DFT results

Formula; Case; Method; Remark; Binding energy Eb of the fluorine 1s level with respect to the vacuum level of the surface without adsorbates (calibrated to one measured line) [eV]
hydroxylated (001) surface of monoclinic HfO2 with 7.6 bridging OH groups per nm²; F atom (bonded to C, and to Hf of the surface) of intact adsorbed hexafluoroacetylacetone (enol), coverage = 0.95/nm2; PBEsol ΔSCF on r²SCAN+rVV10 geometries; "its lab check passed, but had no case like this; at best metastable, as a reacted form is lower"; 693.48